Calculated properties

With r2SCAN, we obtain for IrCoRbS3 (P21/m, #11) a mean Bader atomic volume of rubidium of 27.2 Å^3, a mean Bader atomic volume of cobalt of 11.3 Å^3, a mean Bader atomic volume of iridium of 15.8 Å^3 and a mean Bader atomic volume of sulfur of 24.4 Å^3.

With r2SCAN, we obtain for Au4Cu5Pd (P4/mmm, #123) a nearest-neighbour Pd–Cu distance of 2.59 Å and a nearest-neighbour Cu–Au distance of 2.67 Å.

Calculations on GaCuI2Br2 (C2, #5) with r²SCAN+rVV10 yield a zz component of the Cu electric-field-gradient tensor in its principal axis system of 0.75 ×10²¹ V/m², a copper electric field gradient (EFG) asymmetry parameter of 0.03, a magnitude of the Cu quadrupole coupling constant of 4.00 MHz, a highest NQR transition frequency for Cu of 2.00 MHz, a zz component of the Ga electric-field-gradient tensor in its principal axis system of -0.94 ×10²¹ V/m² and a gallium electric field gradient (EFG) asymmetry parameter of 0.07.

Calculations on Sr7ZrB6O18 (R-3, #148) with r2SCAN yield a modulus of rigidity (G) of 38.2 GPa, a Young's modulus of 88.8 GPa, a ν of 0.16, a ρ of 4.11 g/cc, a bulk modulus B of 43.7 GPa and a universal elastic anisotropy index of 0.28.

With r2SCAN, we obtain for CsLaNb2O7 (P4/mmm) a bulk elastic modulus of 83 GPa.

With r²SCAN+rVV10, we obtain for TcCs2OBr5 (I4mm, #107) a magnitude of the Tc quadrupole coupling constant of 65.7 MHz, a highest NQR transition frequency for Tc of 11.0 MHz, a zz component of the O electric-field-gradient tensor in its principal axis system of -5.63 ×10²¹ V/m², an oxygen electric field gradient (EFG) asymmetry parameter of 0.00, a magnitude of the O quadrupole coupling constant of 3.48 MHz and a highest NQR transition frequency for O of 1.04 MHz.

With r²SCAN+U, we obtain for MgNiMn3O8 (R-3m) a bulk elastic modulus of 118 GPa.

Calculations on IrLiKBr6 (P-31c, #163) with r²SCAN+rVV10 yield a Fermi-level DOS projected onto Ir 5d orbitals (per eV per Ir atom) of 1.65 and a Fermi-level DOS projected onto Br 4p orbitals (per eV per Br atom) of 0.26.